Computed values

crystal, symmetry, case, functional, remark, result
NbTiPt6, "P4/mmm, no. 123", -, r²SCAN, -, volume 15.4 Å³ per atom
PdPt3Se8, "R-3, no. 148", -, PET-OMat-S (machine-learned potential), -, volume 20.4 Å³ per atom
Y3NiCd2, "P-3m1, no. 164", -, r²SCAN, -, density of states within about 0.2 eV of the Fermi level 0.616 states/eV per atom
C4H4N6S2, "C2/c, no. 15", at 8 GPa, r2SCAN+D3(BJ), -, calculated smallest direct gap 3.652 eV
FeIr4In3, "P4/mmm, no. 123", on the lattice of FeIr4Al3, GGA-PBEsol, -, bulk modulus 448 GPa
HfO3, "Cmcm, no. 63", +0.5% biaxial strain in the (010) plane, optB88-vdW, -, mean electron effective mass 1.03 electron masses
C28H12F4N4O2S2, "P-1, no. 2", at 3 GPa, rVV10, doubtful: the gap is so narrow that the bands may be inverted, mean electron effective mass 1.33 electron masses
LaDyCu2Si2, P-3m1, -, GGA-PBEsol, -, density 6.954 g/cm³; mean distance to the nearest neighbour 2.618 Å; lattice constant a 4.148 Å; lattice constant c 7.765 Å; mean distance from the Dy site to its 12 nearest neighbours 2.987 Å
SrMgAg5, I-4m2, -, PET-MAD-S 1.6 (machine-learned potential), -, elastic constant C44 19.28 GPa; Poisson's ratio (Hill average) 0.319; longitudinal speed of sound in a polycrystal 3.528 km/s; transverse speed of sound in a polycrystal 1.818 km/s; elastic Debye temperature 220.6 K
Cd8SeS3Te4, C2, -, HSE06, doubtful: it includes the strain energy of another functional's geometry, formation energy -0.65 eV per atom
CaYSe2, "R-3m, no. 166", +3% biaxial strain in the (0001) plane, PET-MAD-S 1.6 (machine-learned potential), -, "energy relative to the unstrained cell 12.87 meV/atom; mean in-plane stress, positive in tension 2.763 GPa"
CaSnTeO6, "P312, no. 149", +2% uniaxial strain along [1-100], r²SCAN, -, "hole mass (harmonic mean over directions) 3.492 m_e; energy relative to the unstrained cell 2.934 meV/atom; uniaxial stress, positive in tension 3.660 GPa"